Simulation summary

crystal; symmetry; case; functional; remark; result; measured
NpGe3; #123; -; r²SCAN; -; formation enthalpy -0.35 eV/atom; -
ScHfF7; P42nm; -; r²SCAN; -; theoretical smallest direct gap 6.44 eV; -
Pb2BrF3; #164; -; r2SCAN+rVV10; -; net magnetization 0.00 μB per atom; -
chalcopyrite ZnSiAs2; -; (110) face; HSE06, with the vacuum from r2SCAN+rVV10; -; "ionization energy (HSE06) 5.38 eV; HSE06 electron affinity of the most stable surface 3.68 eV"; -
ThNiSb; #216; (110) face, no spin; r²SCAN; -; γ_surf 1.03 J m⁻²; -
Si: the Si(001) surface with 1 C, 2 Ge and 1 H added, structure 307de5; -; -; r²SCAN; -; E − E_initial -2.89 eV; -
ordered K1.5Na0.5MoO4; #15; -; DD-r2SCANH with spin-orbit coupling; -; difference between the lowest direct and fundamental band gaps (E_dir − E_g) in DD-r2SCANH 0.02 eV; -
η2-CuAl; -; -; r²SCAN; -; "crystal density 5.51 g cm⁻³; energy relative to competing phases -10 meV/atom; cohesive energy 3.98 eV/atom; DOS at the Fermi level 0.19 per eV per atom"; density = 5.31 g/cm³ (η)
Lu2NiSi; #38; -; GGA-PBE; -; net magnetization 0.00 μB per atom; -
Ga-doped Si (10^19.45 cm⁻³) grown at 900 °C; -; -; VASP (PBEsol with hybrid band edges); in holes, at the solubility limit; log10 of the doping limit in cm⁻³ 19.47; -
Nb4VSn2Si; #140; helium in an interstitial position (He(i)); GGA-PBEsol; -; "E_b of one added He atom -2.89 eV; change in cell volume induced by one extra helium atom 6.5 Å3; difference in total cell magnetic moment (with minus without one interstitial He atom) 0.00 μ_B"; -
Ca2TiS4; Cmm2; -; r²SCAN; -; net magnetization 0.00 μB per atom; -
Na2O; Fm-3m; -; r²SCAN; -; "G 35 GPa; tensile modulus 86 GPa"; -
PbTiO3; #160; -; r²SCAN; -; net magnetization 0.00 μB per atom; -
SrIrSi; #109; -; r²SCAN; -; net magnetization 0.00 μB per atom; -
Si(O)(O)–Si dimer terminated by H2N (left) and H (right) at a strain of −0.5%; -; -; GGA-PBE; -; "strain and steric energy penalty 0.64 eV per dimer; ionization energy 3.92 eV"; -